Computed values

r2SCAN+rVV10 predicts that a Li dopant on a Cu site (LiCu) (site 1 of 3) in γ-CuMoO<sub>4</sub> (1 out of 6) has a calculated widest DOS gap near the Fermi level E<sub>F</sub> of 0.589 eV and a calculated energy of the lowest unoccupied state relative to the highest occupied state of 0.227 eV.
DFT-PBEsol gives monoclinic SbSeTe (C2/m, No. 12) a Voigt–Reuss–Hill shear modulus of 11.03 GPa, a Hill-averaged Young's modulus of 28.35 GPa, a Poisson's ratio ν<sub>H</sub> in the Hill approximation of 0.285, a longitudinal acoustic velocity (polycrystalline average) of 2.430 km s⁻¹, a S-wave velocity of the polycrystalline material of 1.333 km s⁻¹ and a Debye temperature derived from elastic moduli of 143.5 K.
DFT-PBEsol predicts that the (010) surface of HgZn2SSe2 (Cm) (4.0 Å film) has an ionization potential (IP) of 5.71 eV.
DFT-r2SCAN predicts that an As dopant on a Ge site (AsGe) (site 1 of 3) in monoclinic C<sub>5</sub>Ge<sub>3</sub>Si<sub>8</sub> (Cm, No. 8) (1 out of 6) has a lattice parameter along the a axis of 21.97 Å, a unit-cell parameter b of 3.331 Å, a c-axis length of 6.032 Å, a ⟨d⟩ from the doped site to its 4 NNs of 2.321 Å and a relative change in volume per atom of -0.017 %.
DFT (LDA) gives a free-standing 2D crystal of monoclinic HfSe<sub>2</sub>Te<sub>4</sub>Zr<sub>2</sub> (Cm, No. 8) (1 layer thick) a density of states N(E) averaged over approximately E<sub>F</sub> ± 0.2 eV of 0.236 states/eV per atom.
HSE12s predicts that the (11-20) surface of Sc2SbTe (P63/mmc) (6.1 Å film) has a work function of 3.76 eV.
DFT-HSE06 gives the (10-10) surface plane of hexagonal intermetallic YbAuIn (P-62m, No. 189) (20.2 Å thin film) (remark: doubtful: it includes the strain energy of another functional's geometry) a surface energy per unit area of 0.88 J m-2.
DFT-PBEsol gives neutral Mo on the Zn site (MoZn) in cubic intermetallic MoZn<sub>3</sub> (Pm-3m, No. 221) (32 atoms/cell) a density of states N(E) averaged over approximately E<sub>F</sub> ± 0.4 eV of 0.364 states/eV per atom.
DFT-PBEsol gives a (100)-oriented slab of intermetallic VRh<sub>8</sub> (parent-cubic {110} orientation, thickness of about 8 Å, with replacement of the outermost rhodium by iridium) a mean nearest-neighbor separation of 2.567 Å, a z<sub>max</sub> − z<sub>min</sub> of the atomic positions of 6.513 Å and a distance from a substituted site to the nearest host atom in the film of 2.525 Å.
DFT-PBEsol gives the (100) surface plane of monoclinic AgSnMnTe<sub>3</sub> (silver tin manganese telluride) (P2<sub>1</sub>/m, No. 11) (15.1 Å thin film) a work function of 4.46 eV.
DFT-HSE06 gives a Zn dopant on a Ga site (ZnGa) (site 3 of 5) in orthorhombic As<sub>4</sub>BGa<sub>7</sub>Sb<sub>4</sub> (Amm2, No. 38) (1 out of 14) a calculated widest DOS gap near the Fermi level E<sub>F</sub> of 0.632 eV and a calculated energy of the lowest unoccupied state relative to the highest occupied state of 0.000 eV.
PET-OMat-S (machine-learned potential) predicts that tetragonal intermetallic La<sub>2</sub>Rh<sub>2</sub>Pd (P4/mbm, No. 127) has a V/N of 22.1 Å3/atom.
DFT-PBEsol gives a Sb dopant on a Sn site (SbSn) (site 2 of 3) in trigonal intermetallic AuCu<sub>5</sub>Sn<sub>6</sub> (P-3m1, No. 164) (5.56% Sb-doped) a density of states N(E) averaged over approximately E<sub>F</sub> ± 0.4 eV of 0.324 states/eV per atom.
DFT-PBEsol predicts that tetragonal intermetallic TaNb<sub>4</sub>Mo<sub>5</sub> (P4/mmm, No. 123) has a V/N of 16.3 Å3/atom.
rVV10 predicts that a sheet of InGaSe2 (Pmm2) (2 layers) has a CBM depth below vacuum of 4.84 eV.
DFT-r2SCAN gives orthorhombic Mg<sub>2</sub>Cd<sub>2</sub>HgTe<sub>5</sub> (magnesium cadmium mercury telluride) (Imm2, No. 44) a V/N of 34.7 Å3/atom.
DFT (LDA) predicts that a (100)-oriented slab of H<sub>2</sub>INa<sub>3</sub> (≈9-Å-thick layer with the outermost Na substituted by Rb, indices in the ordered crystal's lattice basis) has a CBM depth below vacuum of 1.07 eV.
HSE12 gives the (110) surface plane of cubic intermetallic IrRhZnGa (F-43m, No. 216) (8.5 Å thin film) a work function of 4.77 eV.
DFT-PBEsol predicts that neutral Pd on the Sc site (PdSc) in cubic intermetallic Sc<sub>2</sub>PdCu (Fm-3m, No. 225) (32 atoms/cell) has a density of states N(E) averaged over approximately E<sub>F</sub> ± 0.4 eV of 0.709 states/eV per atom.
DFT (LDA) predicts that an As dopant on a Ge site (AsGe) in monoclinic Ni<sub>5</sub>Al<sub>2</sub>Ge (nickel aluminum germanide) (C2/m, No. 12) (1 out of 4) (remark: doubtful: it includes the strain energy of another functional's geometry) has a substitution energy E<sub>sub</sub> of 0.32 eV.
DFT (LDA) gives a C dopant on a N site (CN) (next to 6 Nb) in hexagonal Ta<sub>3</sub>Nb<sub>2</sub>N<sub>5</sub> (tantalum niobium nitride) (P-6m2, No. 187) (20% C-doped) a density of states N(E) averaged over approximately E<sub>F</sub> ± 0.4 eV of 0.315 states/eV per atom.
rVV10 predicts that monoclinic SnWSe<sub>4</sub> (tin tungsten selenide) (P2/m, No. 10) has a V/N of 25.2 Å3/atom.
mBJ gives monoclinic Al<sub>2</sub>TaNbO<sub>8</sub> (aluminum tantalum niobium oxide) (P2, No. 3) a median optical transition energy of 9.432 eV.
PET-OMat-S (machine-learned potential) predicts that a Rh dopant on an Ir site (RhIr) in tetragonal intermetallic Ir<sub>2</sub>CuZn<sub>5</sub> (I4/mmm, No. 139) (1 out of 8) has a substitution energy E<sub>sub</sub> of -0.54 eV.